[PBEsol] Pb2HfTiO6 in Pmm2, +0.5% biaxial strain in the (100) plane: cell parameter a = 4.001 angstrom, b-axis lattice constant = 7.975 angstrom, unit cell dimension c = 4.200 angstrom, density = 9.130 g/cm^3, avg. NN distance rNN = 2.042 angstrom, shortest center-to-vertex distance in the Pb coordination polyhedron = 2.491 angstrom
[MACE-MPA-0 (machine-learned potential)] CoFe in Cm, #8, +0.8% uniaxial strain along [100]: strain energy per atom = 0.366 meV atom⁻¹, longitudinal stress in uniaxial tension (+) or compression (−) = 1.268 GPa
[PBE] Cu2PtNi in P3m1: (ρλ)_avg over directions = 7.436 10⁻¹⁶ Ω m², basal-plane ρλ = 6.365 10⁻¹⁶ Ω m², product of resistivity and electron mean free path along the c direction = 11.21 10⁻¹⁶ Ω m²
[PBEsol] CoPtCu in P3m1, #156, +1.6% biaxial strain in the (0001) plane, other dimensions held: magnetic moment = 0.7 μ_B/atom
[mBJ] GaZrTaO6 in P4_2nm, #102, at 7.5 GPa: mh* (harmonic average over directions) = 2.101 m0
[PBEsol] HfZr in P-6m2, #187, +2% biaxial strain in the (0001) plane: out-of-plane strain normal to (0001) = -1.530 %
[GFN1-xTB (tight binding)] Ge7Si3 in R3m, #160, at 1 GPa: calculated band gap = 0.2 eV
[optB88-vdW] MgSn3O4 in P4mm, #99: mh* (harmonic average over directions) = 1.093 m0